{"formula": "Mg2Ir5GaB2", "sg": "P4/mbm", "case": "Zn substituting for Ga, 1 in 4", "xc": "DFT-HSE06", "remark": "doubtful: it includes the strain energy of another functional's geometry", "substitution energy E_sub [eV]": 1.0}